DFT results

At the r2SCAN level, the (11-23) surface plane of CuAl2Cr3S8 [R3m, rhombohedral] shows a surface energy of 0.77 J/m². According to r2SCAN, the (110) surface plane of Li3CuHgZnSnSiS8 [P1, triclinic] (remark: may be polar) has a surface energy of 0.35 J/m². According to r2SCAN, the (010) surface plane of Bi2PtSe2 [P1, triclinic] has a surface energy of 0.15 J/m². According to r2SCAN, the (001) surface plane of NaHoP4O12 [P2_1/c, monoclinic] has a surface energy of 0.81 J/m². At the r2SCAN level, the (001) surface plane of Hf2Ta4Rh5Ir2Sb7 [P1, triclinic] (remark: may be polar) shows a surface energy of 1.72 J/m². At the r2SCAN level, the (001) surface plane of HoWO4Br [P-1, triclinic] shows a surface energy of 0.38 J/m². According to r2SCAN+rVV10, the (001) surface of MgIn4 [I4/mmm] has a surface energy of 0.48 J/m². According to r2SCAN+rVV10, the (210) surface plane of Rb4K4Hg3CdTe4 [P4mm, tetragonal] has a surface energy of 0.35 J/m². At the r2SCAN+rVV10 level, the (112) surface plane of BaCuInS3 [Cm, monoclinic] shows a surface energy of 0.49 J/m². According to r2SCAN, the (0001) surface of MnAs [P63/mmc] has a surface energy of 1.11 J/m². According to r2SCAN, the (110) surface plane of Y3Ni2RhSb3 [Imm2, orthorhombic] (ISPIN = 1) has a surface energy of 1.29 J/m². According to r2SCAN, the (001) surface plane of Mg2RuO4 [P4_122, tetragonal] has a surface energy of 1.39 J/m². According to r2SCAN+rVV10, the (210) surface plane of orthorhombic MgSiN2 (remark: may be polar) has a surface energy of 2.52 J/m². At the r2SCAN level, the (107) surface plane of Zr6Pd2Hg [I4/mmm, tetragonal] shows a surface energy of 1.68 J/m². At the r2SCAN level, the (10-12) surface plane of Cr2GeC MAX phase shows a surface energy of 1.65 J/m². At the r2SCAN level, the (100) surface of full-Heusler Fe2TiGe [Fm-3m] (no spin) (remark: may be polar) shows a surface energy of 3.21 J/m². According to r2SCAN+rVV10, the (110) surface plane of double perovskite Cs2NaInCl6 has a surface energy of 0.33 J/m². According to r2SCAN+rVV10, the (111) surface plane of Cs6NaPb5Br18 [P-1, triclinic] has a surface energy of 0.26 J/m². According to r2SCAN, the (11-20) surface plane of TbCrSi [P-62m, hexagonal] has a surface energy of 1.58 J/m². According to r2SCAN, the (010) surface plane of KNiIn4 [Cmcm, orthorhombic] (another termination, nonmagnetic calculation) has a surface energy of 0.57 J/m². At the r2SCAN level, the (11-1) surface plane of Ca7Mn16SiAs16 [Cm, monoclinic] shows a surface energy of 0.59 J/m². At the r2SCAN level, the (0001) surface plane of Ga2ZrSe4 [R3m, rhombohedral] shows a surface energy of 0.03 J/m². At the PBEsol level, the (10-12) surface plane of LaPdSe [P6_3/mmc, hexagonal] shows a surface energy of 0.77 J/m². According to r2SCAN, the (100) surface plane of Ti7Ir6Pt3N3 [Pm-3m, cubic] has a surface energy of 2.08 J/m². At the r2SCAN+rVV10 level, the (110) surface plane of Rb4NaVWO4F8 [Pmm2, orthorhombic] shows a surface energy of 0.35 J/m². According to r2SCAN, the (11-23) surface plane of Ti4Fe3Co [R-3m, rhombohedral] has a surface energy of 2.62 J/m². At the r2SCAN level, the (01-12) surface plane of Zr2Fe3Ni [R-3m, rhombohedral] shows a surface energy of 2.41 J/m². According to r2SCAN, the (211) surface plane of ErPt3 [Pm-3m, cubic] has a surface energy of 2.03 J/m². According to r2SCAN, the (101) surface plane of MgRuB2 [Pnma, orthorhombic] has a surface energy of 1.65 J/m². According to r2SCAN, the (111) surface plane of L21 Co2VSi has a surface energy of 2.73 J/m². According to r2SCAN, the (010) surface plane of AcNiC2 [Pmc2_1, orthorhombic] (ISPIN = 1) has a surface energy of 1.12 J/m². According to r2SCAN, the (11-21) surface plane of La3Ni2RuAl3 [P-62m, hexagonal] (ISPIN = 1) has a surface energy of 1.07 J/m².